crystal	space group	system	method	remark	result
nickel disilicide	Fm-3m	Y dopant on a Si site (YSi), rich limits from the elemental reference phases or the onset of spontaneous vacancy formation, neglecting secondary compound phases	optB86b-vdW on r²SCAN geometries	not checked against measurements	solution energy of Y under Ni-rich conditions, relative to bulk Y 0.15 eV; solution energy of Y under Si-rich conditions, relative to bulk Y 0.64 eV
tantalum(III) nitride	P-6m2	Bi dopant on a Ta site (BiTa), rich limits from the elemental reference phases or the onset of spontaneous vacancy formation, neglecting secondary compound phases	DFT-r2SCAN	not checked against measurements	solution energy of Bi under Ta-rich conditions, relative to bulk Bi 7.45 eV; solution energy of Bi under N-rich conditions, relative to bulk Bi 4.79 eV
vanadium(III) nitride	P-6m2	interstitial Cd (Cd_i)	DFT-r2SCAN	not checked against measurements; a structure wasn't relaxed in its final electronic state; it pushes an atom of V off its site	dissolution energy of Cd, referenced to bulk Cd 15.97 eV
ScAl	Pm-3m	interstitial Ar, most stable site, Ar next to 2 Al and 4 Sc, host Al displaced off the lattice sites, Ar taken from Ar gas	RPBE on rescaled r²SCAN geometries	not checked against measurements	solution energy without ZPE correction 7.60 eV; ZPE-corrected solution energy (ZPE from r2SCAN) 7.64 eV
an extra Au atom in amorphous HfO2	-	charge 0, mean over cells' lowest sites	r²SCAN+rVV10 on r²SCAN geometries	not checked against measurements; a learned potential made the glass	E_sol (ref. bulk Au) 2.64 eV; solution energy relative to a free Au atom -1.17 eV
iridium monosilicide	Pnma	helium trapped by the iridium vacancy, He coordinated by 6 Si and 4 Ir, vacancy formation energy included, He referenced to He gas and removed Ir to elemental Ir	RPBE on rescaled r²SCAN geometries	not checked against measurements	solution energy without ZPE correction 3.31 eV; ZPE-corrected solution energy (ZPE from r2SCAN) 3.41 eV
indium interstitial in amorphous Zr2Al2O7	-	charge state 0, ground-state site in each structural model, averaged over models	r²SCAN+rVV10 on r²SCAN geometries	not checked against measurements; a learned potential made the glass; charge or spin leaves the guest in some cells	E_sol (ref. bulk In) 2.43 eV; solution energy relative to a free In atom -0.22 eV
an extra Sb atom in amorphous Si3N4	-	charge +1, Fermi level at mid-gap, mean over cells' lowest sites	PBEsol on r²SCAN geometries	not checked against measurements; a learned potential made the glass; the guest binds to a flaw of the glass in some cells	solution energy relative to a free Sb atom -0.47 eV
Nb4N3	I4/mmm	Os dopant on a Nb site (OsNb), most favorable crystallographically distinct site, rich conditions limited only by the pure elements or spontaneous vacancies, no other intermetallics or compounds included	PBEsol on r²SCAN geometries	not checked against measurements	solution energy of Os under Nb-rich conditions, relative to bulk Os 2.91 eV; solution energy of Os under N-rich conditions, relative to bulk Os 0.87 eV
Ta4N5	I4/m	Nb dopant on a Ta site (NbTa)	PBEsol on r²SCAN geometries	not checked against measurements	dissolution energy of Nb with elemental bulk Nb and Ta as reference states 0.06 eV
tantalum(IV) carbide	Fm-3m	interstitial I (I_i), most stable configuration, I on the site of a displaced C atom, 6 Ta and 12 C neighboring I, host C left off lattice positions, relative to I2 gas	r²SCAN+rVV10 on rescaled r²SCAN geometries	not checked against measurements; the small cell strains the interstitial, raising its energy	solution energy without ZPE correction 14.06 eV; ZPE-corrected solution energy (ZPE from r2SCAN) 14.09 eV
moly disilicide	I4/mmm	Zr dopant on a Si site (ZrSi)	optB86b-vdW on r²SCAN geometries	not checked against measurements; may not be converged with the cell's size	dissolution energy of Zr with elemental bulk Zr and Si as reference states 1.82 eV
Mo3Al	Pm-3n	Re dopant on an Al site (ReAl)	optB86b-vdW on r²SCAN geometries	not checked against measurements	dissolution energy of Re with elemental bulk Re and Al as reference states 1.53 eV
titanium(IV) carbide	Fm-3m	fluorine trapped by the titanium vacancy, V_Ti-trapped F, 5 Ti/2 C coordination, host C relaxed away from lattice sites, V_Ti formation counted, F delivered by HF with H2 evolved, pure Ti reference	RPBE on rescaled r²SCAN geometries	not checked against measurements	solution energy without ZPE correction 4.14 eV; ZPE-corrected solution energy (ZPE from r2SCAN) 4.09 eV
OsAl	Pm-3m	iodine trapped by the aluminum vacancy, 8 Os and 6 Al around I, counting Al vacancy formation relative to pure Al, I supplied by HI with loss of H2	PBEsol on rescaled r²SCAN geometries	not checked against measurements	solution energy without ZPE correction 4.15 eV; ZPE-corrected solution energy (ZPE from r2SCAN) 4.18 eV
vitreous MgAl2O4	-	one H2O molecule, most stable site in a single supercell, center 1.96 Å from the nearest unperturbed host atom, shortest guest–host distance d(H–O) = 1.49 Å	r²SCAN on r²SCAN+rVV10 geometries	not checked against measurements; a learned potential made the glass; for the intact gas, which may also react with the glass	binding energy of the dissolved species in the host (free gas as zero, negative if bound) -0.26 eV